DFT results

* ordered GaSb0.75P0.25 (space group P-43m, cubic): optB88-vdW density of states N(E) averaged over approximately E_F ± 0.4 eV 0.043 states/eV per atom, max. Γ phonon freq. (computed cell) 292.6 cm^-1, ΔE_mix vs. F-43m GaSb and F-43m GaP 47.19 meV atom⁻¹
* NaCl-type chromium monocarbide, Nb at the Cr position (NbCr), 1/16 substitution: PBE density of states N(E) averaged over approximately E_F ± 0.4 eV 0.793 states/eV per atom, near-E_F spin polarization 45.04 %, total spin magnetic moment of the cell 21.08 Bohr magnetons, largest local magnetic moment (spin contribution) 1.349 Bohr magnetons